Computed values

When Tl3Ga3Se4Te2 (Cm, monoclinic) is calculated with PET-MAD-S 1.6+D3(BJ) (machine-learned potential), the lowest optical phonon at the zone centre (negative if imaginary) is 30.18 cm⁻¹.